Simulation summary

monoclinic Ni2PAsS2 in P2_1, +2% (001) biaxial strain, out-of-plane dimension fixed / PBE / N(E) within ~0.4 eV of EF 0.521 states/eV per atom / E_strained − E_unstrained 9.191 meV/atom / mean in-plane stress (negative in compression) 4.766 GPa
monoclinic PtCrO2 in C2/m, uniaxial [001] strain of +2.4% / PBEsol / N(E) within ~0.4 eV of EF 0.222 states/eV per atom / maximum site-projected spin moment 2.535 μ_B / E_strained − E_unstrained 7.300 meV/atom / uniaxial stress (tension positive) 9.492 GPa
monoclinic Mn4ZnO8 in C2/m / PBE (remark: doubtful) / N(E) within ~0.4 eV of EF 0.352 states/eV per atom / spin polarization around the Fermi energy 47.92 %
Zr3Nb3C2N4 in P4mm, +1.5% biaxial strain in the (001) plane / PBE / N(E) within ~0.4 eV of EF 0.377 states/eV per atom / mean in-plane stress (negative in compression) 9.118 GPa
orthorhombic NbTi3O8 in Pmm2, +4.5% (100) biaxial strain / PBEsol / N(E) within ~0.4 eV of EF 0.505 states/eV per atom / E_strained − E_unstrained 40.59 meV/atom / mean in-plane stress (negative in compression) 7.988 GPa
rhombohedral TaSi7C8 in R3m / PBE / N(E) within ~0.4 eV of EF 0.169 states/eV per atom
PbSi5Ge4C2 in Cm, +1.5% biaxial strain in the (001) plane, other dimensions held / PBEsol / N(E) within ~0.4 eV of EF 0.136 states/eV per atom / E_strained − E_unstrained 5.382 meV/atom / mean in-plane stress (negative in compression) 3.063 GPa
tetragonal Ni3O4 in I4_1/amd, in the unit cell of Mn3O4 / PBEsol (remark: doubtful: the cells may be in different spin or electronic states, so their differences needn't come from the stated change) / N(E) within ~0.4 eV of EF 0.704 states/eV per atom / maximum site-projected spin moment 1.308 μ_B
orthorhombic Hf2ZrNbO8 in Amm2, +4.5% shear, axes [001] and [010] / PBEsol (remark: doubtful) / N(E) within ~0.4 eV of EF 0.299 states/eV per atom
monoclinic Ta6CN5 in P2/m, at a pressure of 1.5 GPa / PBEsol / N(E) within ~0.4 eV of EF 0.376 states/eV per atom
tetragonal PtCu2O4 in I4_1/a / PBE / N(E) within ~0.4 eV of EF 0.562 states/eV per atom
monoclinic HfVO4 in P2_1/c, in the unit cell of TiVO4 / LAK / N(E) within ~0.4 eV of EF 0.355 states/eV per atom / spin polarization around the Fermi energy 99.98 % / maximum site-projected spin moment 1.009 μ_B
rhombohedral LiCo3Fe3Ge4 in R3m, -0.5% (11-20) biaxial strain / PBE / N(E) within ~0.4 eV of EF 0.841 states/eV per atom / spin polarization around the Fermi energy -37.07 % / maximum site-projected spin moment 1.895 μ_B / E_strained − E_unstrained 0.573 meV/atom / mean in-plane stress (negative in compression) -1.484 GPa
trigonal NbSeTe in P3m1 / PBE+D3(BJ) / N(E) within ~0.4 eV of EF 0.757 states/eV per atom
orthorhombic HfTiNbN3 in Cmmm / PBE / N(E) within ~0.4 eV of EF 0.443 states/eV per atom
monoclinic Hf2TiN3 in C2/m, C2/m ordering / WC / N(E) within ~0.4 eV of EF 0.362 states/eV per atom
orthorhombic SrMgB8 in Pmn2_1 / r2SCAN / N(E) within ~0.4 eV of EF 0.023 states/eV per atom
trigonal HfZrCrN3 in P3m1 / r2SCAN / N(E) within ~0.4 eV of EF 0.292 states/eV per atom / maximum site-projected spin moment 2.581 μ_B
orthorhombic HfW3S4O4 in Cmmm / optB88-vdW / N(E) within ~0.4 eV of EF 0.402 states/eV per atom
tetragonal Co7PtPd6 in P4/mmm / WC / N(E) within ~0.4 eV of EF 1.210 states/eV per atom / spin polarization around the Fermi energy -70.89 % / maximum site-projected spin moment 1.914 μ_B
ScTaInC in P-6m2, P-6m2 order with 33% unlike pairs / PBE / N(E) within ~0.4 eV of EF 0.377 states/eV per atom
orthorhombic TaHfW2N4 in Pmm2, Pmm2-type order, 67% pairs of dissimilar atoms / rSCAN / N(E) within ~0.4 eV of EF 0.237 states/eV per atom
monoclinic Fe2Co3PtNi6 in Pm / WC / N(E) within ~0.4 eV of EF 1.027 states/eV per atom / spin polarization around the Fermi energy -55.72 % / maximum site-projected spin moment 2.764 μ_B
tetragonal Nb4WSi in P4/mcc / r2SCAN / N(E) within ~0.4 eV of EF 0.974 states/eV per atom